Calculated properties

With r²SCAN+rVV10, we obtain for GeCl4 adsorbed on methylated amorphous SiO2 (a model of SiOCH), with 2.8 Si-CH3 and 1.4 OH per nm² (1.45 nm² cell) (remark: one patch of a glass that a learned potential made; the slab may have a lower form) a Δμ per cell on adsorption (positive for positive end outward) of 0.02 e Å, a vibrational zero-point term in the adsorption energy of 0.01 eV and an adsorption entropy from harmonic vibrational frequencies at 250 °C and 1 bar of -150 J/(mol K).